Simulation summary

With r²SCAN+D3(BJ)-ATM, we obtain for Ag2GeO3 (space group Imm2) a calculated Eg of 0.3 eV. In the lab, Ag2GeO3 (phase not stated) shows a band gap of 1.8 eV.